Compound  Symmetry  System  Theory  Remark  Result
Ba₂Hf₃O₈  C2/m  Cl_O defect, site 4i at 0.4 0 0.53, in the growth that favours it most  r2SCAN with HSE06 band edges  further charges may be stable  defect formation energy at mid-gap -0.40 eV
α-quartz silica  P3₂21  V_O-mediated N_O diffusion, q=+1  HSE06  r2SCAN's barrier changed by -0.33 eV from the smaller supercell to the larger, so it may not be converged in the cell's size; In r2SCAN a form with the empty site further from the guest, or the host further rearranged, lies up to 1.1 eV below the lowest compact form; The r2SCAN search in 72 sites also met a path whose top is at only about 3.4 eV  3D migration barrier 4.23 eV; max. ETS over solute jumps 4.23 eV
NbS2Cl2  C2/m  (010) surface, ending in 2 Cl over Nb  r2SCAN+rVV10  -  out-of-plane displacement of outer chlorine atoms (positive away from the slab centre) 0.51 Å
TbCd₂  P6/mmm  V_Cd[0] defect, Cd-rich  r2SCAN  -  E_f (unrelaxed) 1.74 eV; change in total magnetic moment excluding 4f moments -0.6 Bohr magnetons
Sc₅HfN₄ (001) surface  C2/m  terminated by Sc over Sc and N  r2SCAN  -  E_vac − EF 3.58 eV
Hf2VFe3  R-3m  (0001) surface, ending in 3 Fe over Hf and, on the other side, ending in Hf over V  r2SCAN  -  γ_avg 2.61 J/m^2; azimuthally averaged mean surface stress (tensile > 0) 0.7 N/m
BaPt₄As₆ (110) surface  C2/c  terminated by half a plane of Pt over Pt, from the bulk band edges  r2SCAN  -  conduction band minimum below the vacuum level 4.49 eV
diamond cubic Si  Fd-3m  Bi on Si's site next to Ga on Si's site  HSE06  shallow levels aren't counted  energetically favoured charge state throughout the gap 0 e